## Zr8Co3Ni (space group #89)
PET-OMat-S (machine-learned potential) results
shear modulus (Hill average): 15.96 GPa
Young's modulus (Hill average): 45.57 GPa
highest zone-centre vibration of the computed cell: 211.2 cm⁻¹
energy of mixing from Zr2Co and Zr2Ni in the I4/mcm structure: 2.000 meV/atom
Poisson's ratio (Hill average): 0.428
longitudinal speed of sound in a polycrystal: 4.188 km/s

## MnRuNiAl (space group #216), uniaxially strained by +2.25% along [001]
r²SCAN+rVV10 results
net magnetic moment: 1.02 μB/atom